DFT results

a-SiO2 with an OH site density of 4.1 sites/nm², reaction [C2H2N3]* + HfCl4 → Cl* + [C2H2N3]HfCl3 at a full inhibitor layer of 1,2,4-triazole (bound by triazole + OH* → C2H2N3* + H2O; 3.4 per nm²), in-plane cell area 1.45 nm², pressure of the gas 10 Pa; transition-state theory on optB88-vdW//r²SCAN+rVV10 (remark: not checked against measurements; an unconfirmed saddle; one patch of a glass that a learned potential made; the slab has a lower form; with estimated vibrations); log10 of the net rate per site in s⁻¹, ignoring competing reactions (150 °C): -7.4; log10 of the net rate per site in s⁻¹, ignoring competing reactions (250 °C): -3.5; log10 of the net rate per site in s⁻¹, ignoring competing reactions (350 °C): -2.2